Simulation summary

crystal	space group	case	experiment	functional	result
CuZnO2	C2/m	-	-	r2SCAN+U	stabilisation energy of spiral magnetic order with respect to the lowest-energy collinear order 0.9 meV per magnetic atom; spin-spiral rotation angle per unit length 277 ° per nm; spin-spiral period length 2π/q 13 angstrom; spin-spiral turn angle between the closest neighbors that turn, measured from collinear alignment 79 deg
Mn6Cu3Ga	P4mm	-	-	r2SCAN meta-GGA	calculated E_g 0.0 eV
V5Si3	C2/m	no spin	V5Si3 (I4/mcm): formation enthalpy -395 kJ/mol	r2SCAN meta-GGA	formation enthalpy -0.6 eV atom⁻¹
titania	Pn-3m	-	-	DD-r2SCANH	bandgap difference (lowest direct − fundamental, DD-r2SCANH) 0.11 eV
Fe3Al2Si4	Cmcm	-	-	r2SCAN meta-GGA	G 125 GPa; tensile modulus 308 GPa
LuMn2GaGe	I4mm	-	-	r2SCAN meta-GGA	largest atomic magnetic moment 3.49 Bohr magnetons; saturation magnetic polarisation J_s 0.00 T; magnitude of the spin polarisation of the Fermi-level density of states 0.00 %; energy gain of the FM state over the most stable alternative spin configuration -109 meV per magnetic atom
BiMoSbSe5	P-1	-	-	r2SCAN+rVV10	atomic volume 26 A^3/atom
MnAlSi	P4/nmm	-	-	r2SCAN meta-GGA	G 81 GPa; tensile modulus 203 GPa
Ca2MgO3	P-3m1	-	-	derived from diffusion Monte Carlo on cohesion (with LDA's fixed nodes) and from the RPA on formation and cohesion (on r2SCAN's orbitals)	RPA underbinding in the cohesive energy 0.21 eV atom⁻¹
Sn3MoO6	Pc	-	-	r2SCAN+rVV10	atomic volume 14 A^3/atom
Sc7Pd3H8	P4/mmm	-	-	r2SCAN meta-GGA	decomposition energy per H2 released 2.06 eV per molecule; weight fraction released as H2 in the first step 0.94 %
Bi2PoTe2	P21/m	start: HSE06	-	G0W0@HSE06 with spin-orbit coupling	G₀W₀ margin of the topological class 0.23 eV; signed inversion gap at the G0W0 level (negative when bands are inverted) -0.70 eV; lasting inversion energy E_inv at the G_0W_0 level -0.23 eV